Calculated properties

With HSE06+D3(BJ), we obtain for As3 Bi2 P3 S12 (Pm) (remark: doubtful: it includes the strain energy of another functional's geometry) a mixing energy relative to BiAs3S6 and BiP3S6 in the P21/m structure of -0.224 meV/atom.